Simulation summary

Within r2SCAN ΔSCF on HSE06 geometries, a Si atom (bonded to 1 O at 1.64 Å and 3 Si at 2.30 to 2.37 Å; bonded to the added O; 0.8 Å into the Si from the interface) at a Si dangling bond (backed by three Si, a centre of the Pb family) with added OH (charge 0; 0.3 Å into the Si from the interface) in a stack of SiO2/Si(001) stack (structure 3) (remark: atoms' shifts narrowly missed their lab check; one small model of the interface; includes a wider rearrangement of the stack; atoms move off their sites; the frozen core made Si's shifts 12% too large in test molecules) is found to have a defect-induced shift in the Si 2p binding energy of the same atom of 0.55 eV.